{"formula": "In2Te2S", "sg": "Cm", "case": "(010) surface, 8.5 Å film", "xc": "r2SCAN+SOC", "remark": "doubtful: it includes the strain energy of another functional's geometry", "specific surface energy [J m-2]": 0.22}
{"formula": "SnSi4C5", "sg": "P3m1", "case": "neutral C vacancy (site 2 of 5), 40-atom cell, from the pure elements", "xc": "PET-OMat-S (machine-learned potential)", "defect formation energy [eV]": 3.43}